With learned potential, on a structure that it relaxed and DFT didn't, we obtain for tetragonal V3Zn2Ga2Al5 (001) (P4/mmm, tetragonal) an adsorption energy of H by a learned potential, which relaxed the structure of -0.14 eV, an adsorption energy of O by a learned potential, which relaxed the structure of -0.59 eV and an adsorption energy of CO by a learned potential, which relaxed the structure of -1.50 eV.
Calculations on tetragonal Hf4Ge5Sb3 (001) (P4mm, tetragonal) with learned potential, on a structure that it relaxed and DFT didn't yield an adsorption energy of H by a learned potential, which relaxed the structure of -0.08 eV, an adsorption energy of OH by a learned potential, which relaxed the structure of -0.07 eV and an adsorption energy of H less that of OH by a learned potential, which relaxed the structure of -0.01 eV.
With learned potential, on a structure that it relaxed and DFT didn't, we obtain for the (100) surface of NiGeTe (P21/c) an adsorption energy of H by a learned potential, which relaxed the structure of 0.04 eV, an adsorption energy of CO by a learned potential, which relaxed the structure of -0.60 eV and an adsorption energy of H less that of CO by a learned potential, which relaxed the structure of 0.64 eV.
Calculations on orthorhombic NdRhIn2 (010) (Cmcm, orthorhombic) with learned potential, on a structure that it relaxed and DFT didn't yield an adsorption energy of H by a learned potential, which relaxed the structure of -0.22 eV, an adsorption energy of CH3 by a learned potential, which relaxed the structure of 0.57 eV and an adsorption energy of H less that of CH3 by a learned potential, which relaxed the structure of -0.79 eV.